First-principles data

| compound | space group | system | functional | remark | result |
|---|---|---|---|---|---|
| Mn2CoN | P-6m2, #187 | - | RPA@PBEsol | doubtful: it includes the strain energy of another functional's geometry | E_f -0.1 eV atom⁻¹ |
| VPt2Te6 | P-3m1, #164 | - | LDA | - | DOS near EF (about ±0.2 eV) 0.513 states/eV per atom; DOS spin polarization near EF 66.51 %; largest local magnetic moment (spin contribution) 1.799 Bohr magnetons |
| InAg6Al | P4/mmm, #123 | - | HSE06 | - | DOS near EF (about ±0.2 eV) 0.218 states/eV per atom |
| Ta11W | Cmmm | - | LDA | - | DOS near EF (about ±0.4 eV) 1.236 states/eV per atom |
| Nb3Ru4In | R-3m | - | PBEsol | - | DOS near EF (about ±0.2 eV) 1.009 states/eV per atom; Hill-averaged shear modulus GH 37.63 GPa; VRH-averaged elastic modulus E 107.1 GPa; C11 337.4 GPa; C12 195.1 GPa; C13 171.1 GPa |
| C2H10N2OSe3W | P21/c | - | rSCAN | - | electron band mass 2.44 mₑ |
| ScPtCu2 | P4/mmm, #123 | - | PBEsol | - | θD from the mean sound velocity 271.3 K |
| LaCe2In2 | Imm2 | +1.6% uniaxial strain along [100] | r2SCAN | - | computed band gap 0.0 eV |